Calculated properties

Nb11Os (Immm), at 12 GPa by WC => electronic density of states near the Fermi level (within about 0.4 eV) 1.034 states/eV per atom
GeInLaSi (P3m1) by HSE12 => electronic density of states near the Fermi level (within about 0.4 eV) 0.240 states/eV per atom, maximum phonon frequency at Γ (simulation cell) 303.6 cm^-1